Computed values

According to DFT (PBE), hafnium germanate (P2/c) has a mean distance from Ge to its 6 nearest neighbours of 1.947 Å.

According to DFT (r2SCAN), Ge₂Sb₂SeTe₄ (Cm) has a mean distance from Ge to its 6 nearest neighbours of 3.022 Å.

According to DFT (PBEsol), Ge₃NiPd₂PtSi (Pm) has a mean distance from Ge to its 6 nearest neighbours of 2.536 Å and a mean distance from Si to its 6 nearest neighbours of 2.467 Å.

At the DFT (PBEsol) level, GeO₈Si₂Sn (P1̄) shows a mean distance from Ge to its 6 nearest neighbours of 1.905 Å.